## monoclinic Cs2Pb2Br3Cl3 in Cm, #8
DFT (PBEsol) results
effective mass of electrons: 0.64 m_0

## tetragonal ZrOSe in P4/nmm, #129
DFT (r2SCAN) results
density: 6.859 g cm⁻³
average distance from each atom to its closest neighbor: 2.433 Å
unit-cell edge length a: 3.675 Å
lattice constant c: 6.676 Å
average nearest-neighbor distance at the 13-coordinate Se site: 3.024 Å

## tetragonal LiCdPTe4 in I-4, #82, -1.6% [110] uniaxial strain
DFT (PBEsol) results
lowest ω_opt(Γ) (< 0 if imaginary): 23.18 cm⁻¹

## rhombohedral CaSnSe2 (calcium tin selenide) in R-3m, #166
hybrid DFT (HSE06) results
remark: doubtful: it includes the strain energy of another functional's geometry
E_f: -1.26 eV per atom

## trigonal SrBeSbH in P3m1, #156
HISS+SOC results
average volume per atom: 19.0 Å³/atom

## BaLaCu2Sb2 in P-3m1
DFT (PBEsol) results
isotropic Poisson ratio (VRH): 0.257
longitudinal acoustic velocity (polycrystalline average): 4.052 km s⁻¹
transverse acoustic velocity vT in polycrystalline form: 2.317 km s⁻¹
Debye characteristic temperature from elastic data: 259.0 K

## tetragonal TaTi2Mo5 intermetallic in I4/mmm, #139
hybrid DFT (HSE06) results
E_f: -0.07 eV per atom

## BaVNiP2 in I-4m2, +1.6% biaxial strain in the (110) plane
DFT (PBEsol) results
remark: without LO-TO splitting
ω_max(Γ): 413 cm⁻¹